DFT results

In experiments on YAgSe2 (orthorhombic, AgErSe2 type, P212121), the density is 5.79 g/cm³ (X-ray density).
Task: estimate the HSE06 hybrid DFT result for YAgSe2 (space group P3m1).
Answer: lattice constant a 4.189 Å, lattice constant c 6.974 Å, density 5.558 g/cm³, mean distance to the nearest neighbour 2.687 Å and mean distance from Ag to its 4 nearest neighbours 2.703 Å

Task: estimate the rVV10 result for Be substituting for In (site 1 of 2) in γ-InSe (space group R3m) (1 in 14).
Answer: lattice constant a 4.083 Å, lattice constant c 24.73 Å, mean distance from the doped site to its 4 nearest neighbours 2.345 Å and change in volume per atom -3.303 %

Task: estimate the r2SCAN meta-GGA result for zirconium-site palladium in K2NiF4-type Ba2ZrO4 (1/5 substitution).
Answer: lattice constant a 4.154 Å, lattice constant c 13.46 Å, mean distance from the doped site to its 6 nearest neighbours 2.038 Å and change in volume per atom -2.103 %

Task: estimate the r2SCAN meta-GGA result for Rb3CrH6 (space group Fm-3m).
Answer: lattice constant a 8.831 Å

Q: What does HSE06 hybrid DFT give for calcium-site tin in CaWO4 (space group I4_1/a) (doped with 12.5% tin)?
A: The lattice constant a is 5.285 Å, the lattice constant c is 11.47 Å, the mean distance from the doped site to its 8 nearest neighbours is 2.543 Å and the change in volume per atom is 1.406 %.

Task: estimate the r2SCAN meta-GGA result for In2Ga2AlAs5 (space group I-4m2).
Answer: lattice constant a 4.124 Å and lattice constant c 29.34 Å

Task: estimate the r2SCAN meta-GGA result for selenium-site germanium in wurtzite MgSe (1/24 substitution).
Answer: lattice constant a 4.240 Å, lattice constant c 6.801 Å, mean distance from the doped site to its 4 nearest neighbours 2.689 Å and change in volume per atom 0.669 %

Q: What does r2SCAN meta-GGA give for phosphorus-site tin in rock-salt InP (1/27 substitution)?
A: The lattice constant a is 5.520 Å, the mean distance from the doped site to its 6 nearest neighbours is 2.962 Å and the change in volume per atom is 1.329 %.

Q: What does r2SCAN meta-GGA give for sulfur-site germanium in SnS2 (space group I4_1/amd) (1/16 substitution)?
A: The lattice constant a is 7.363 Å, the lattice constant c is 10.65 Å, the mean distance from the doped site to its 3 nearest neighbours is 2.780 Å and the change in volume per atom is 1.559 %.

Q: What does DFT (PBEsol) give for manganese-site zinc (site 1 of 2) in Mn3Co4Si (space group I4/mmm) (1/12 substitution)?
A: The lattice constant a is 3.961 Å, the lattice constant c is 11.14 Å, the mean distance from the doped site to its 8 nearest neighbours is 2.435 Å and the change in volume per atom is -0.102 %.

Task: estimate the r2SCAN meta-GGA result for TiNbCSn (space group P-3m1).
Answer: lattice constant a 3.209 Å and lattice constant c 13.80 Å

Q: What does r2SCAN meta-GGA give for Ti2Rh9Zn (space group P4/mmm)?
A: The lattice constant a is 3.809 Å and the lattice constant c is 11.46 Å.

Task: estimate the r2SCAN meta-GGA result for chlorine-site tellurium in a sheet of MnSn2O2Cl2 (1/10 substitution) (remark: not the ground state).
Answer: lattice constant a 3.620 Å, lattice constant b 11.98 Å, height between the outermost atoms 3.918 Å, mean distance from the doped site to its 2 nearest neighbours 2.783 Å and change in area per atom -0.452 %

Q: What does r2SCAN+D3(BJ) give for gallium-site zirconium (site 1 of 2) in 3R-GaSe (1/14 substitution)?
A: The lattice constant a is 3.788 Å, the lattice constant c is 24.21 Å, the mean distance from the doped site to its 4 nearest neighbours is 2.611 Å and the change in volume per atom is 2.188 %.

Task: estimate the r2SCAN meta-GGA result for Cl substituting for Te (site 5 of 5) in Zn8Se3Te5 (space group P3m1) (1 in 15).
Answer: lattice constant a 4.209 Å, lattice constant c 27.58 Å, mean distance from the doped site to its 4 nearest neighbours 2.738 Å and change in volume per atom 0.258 %

Task: estimate the HSE06 hybrid DFT result for Be substituting for Mg in MgHg2Zn2Se5 (space group I-4m2) (1 in 5).
Answer: lattice constant a 4.171 Å, lattice constant c 29.57 Å, mean distance from the doped site to its 4 nearest neighbours 2.266 Å and change in volume per atom -1.751 %

Task: estimate the r2SCAN meta-GGA result for Y2ZnIn (space group P4/mmm).
Answer: lattice constant a 3.636 Å, lattice constant c 7.409 Å, density 6.067 g/cm³, mean distance to the nearest neighbour 3.132 Å and shortest distance between two atoms 3.093 Å

Task: estimate the r2SCAN meta-GGA result for bismuth-site lead in Pt5GaBi (space group P4/mmm) (1/4 substitution).
Answer: lattice constant a 3.963 Å, lattice constant c 7.761 Å, mean distance from the doped site to its 8 nearest neighbours 2.806 Å and change in volume per atom -0.233 %

Task: estimate the r2SCAN meta-GGA result for ordered W0.5Mo0.5Pd2 (space group P4/mmm).
Answer: lattice constant a 2.752 Å and lattice constant c 11.88 Å

Q: What does r2SCAN meta-GGA give for aluminum-site chromium in NiAs-type AlAs (space group P6_3/mmc) (1/18 substitution)?
A: The lattice constant a is 3.761 Å, the lattice constant c is 5.880 Å, the mean distance from the doped site to its 6 nearest neighbours is 2.611 Å and the change in volume per atom is -0.426 %.

Task: estimate the r2SCAN meta-GGA result for Co2Ge3 (space group C2/c).
Answer: lattice constant a 10.65 Å, lattice constant b 5.032 Å, lattice constant c 6.581 Å, density 7.613 g/cm³, mean distance to the nearest neighbour 2.290 Å and β of the conventional cell 123.8 °

Task: estimate the r2SCAN meta-GGA result for Ti3TaMn2 (space group P4/mmm).
Answer: lattice constant a 2.983 Å, lattice constant c 9.816 Å, density 8.260 g/cm³, mean distance to the nearest neighbour 2.596 Å and shortest distance between two atoms 2.514 Å

Task: estimate the r2SCAN meta-GGA result for NbAu2 (space group Cmcm).
Answer: lattice constant a 8.587 Å, lattice constant b 5.031 Å and lattice constant c 4.820 Å

Q: What does r2SCAN meta-GGA give for nitrogen-site germanium (6-fold site) in ZnHfN2 (space group P3m1) (1/18 substitution)?
A: The lattice constant a is 3.294 Å, the lattice constant c is 5.292 Å, the mean distance from the doped site to its 6 nearest neighbours is 2.512 Å and the change in volume per atom is 3.192 %.

Task: estimate the HSE06 hybrid DFT result for zirconium-site magnesium in monoclinic ZrO2 (1/8 substitution).
Answer: lattice constant a 5.208 Å, lattice constant b 5.158 Å, lattice constant c 5.289 Å, mean distance from the doped site to its 7 nearest neighbours 2.172 Å and change in volume per atom -0.347 %

Q: What does r2SCAN meta-GGA give for nitrogen-site phosphorus (4-fold site) in Li4Ca3Si2N6 (space group C2/m) (1/12 substitution)?
A: The lattice constant a is 5.928 Å, the lattice constant b is 9.766 Å, the lattice constant c is 6.043 Å, the mean distance from the doped site to its 2 nearest neighbours is 2.259 Å and the change in volume per atom is 5.029 %.

Task: estimate the DFT (PBEsol) result for gold-site gallium in Co3AuN (space group Pm-3m) (1/8 substitution).
Answer: lattice constant a 3.766 Å, mean distance from the doped site to its 12 nearest neighbours 2.590 Å and change in volume per atom -0.872 %

Q: What does DFT (PBEsol) give for gallium-site germanium in MnCuGa (space group P-62m) (1/9 substitution)?
A: The lattice constant a is 6.973 Å, the lattice constant c is 2.715 Å, the mean distance from the doped site to its 12 nearest neighbours is 2.635 Å and the change in volume per atom is -0.178 %.

Q: What does r2SCAN meta-GGA give for silicon-site germanium in LuAuSi (space group P-6m2) (1/8 substitution)?
A: The lattice constant a is 4.292 Å, the lattice constant c is 7.182 Å, the mean distance from the doped site to its 3 nearest neighbours is 2.600 Å and the change in volume per atom is 0.560 %.

Task: estimate the r2SCAN meta-GGA result for niobium-site titanium in Nb3Sb2Te5 (space group I-43m) (1/12 substitution).
Answer: lattice constant a 9.893 Å, mean distance from the doped site to its 9 nearest neighbours 2.930 Å and change in volume per atom -0.052 %

Task: estimate the r2SCAN meta-GGA result for gallium-site boron (site 1 of 7) in Ga7P3Sb4 (space group Cm) (1/21 substitution).
Answer: lattice constant a 7.109 Å, lattice constant b 4.105 Å, lattice constant c 23.61 Å, mean distance from the doped site to its 4 nearest neighbours 2.311 Å and change in volume per atom -2.267 %

Task: estimate the r2SCAN meta-GGA result for niobium-site magnesium in C15 NbCr2 (space group Fd-3m) (1/8 substitution).
Answer: lattice constant a 6.905 Å, mean distance from the doped site to its 16 nearest neighbours 2.879 Å and change in volume per atom -0.363 %